Calculated properties

HfZrTiN<sub>3</sub> (P3m1, No. 156) was studied in SCAN, where its electronic DOS in a window of about ±0.2 eV centered on the Fermi energy equals 0.342 states/eV per atom.

Within TPSS, rock-salt HfC (Fm-3m, No. 225) is found to have an electronic DOS in a window of about ±0.2 eV centered on the Fermi energy of 0.139 states/eV per atom.